Simulation summary

rutile SnO2, Ga_Sn, at the chemical potential limit most favorable to the defect; r2SCAN with HSE06 band edges (remark: further charges may be stable); formation energy for EF in the middle of the band gap 1.64 eV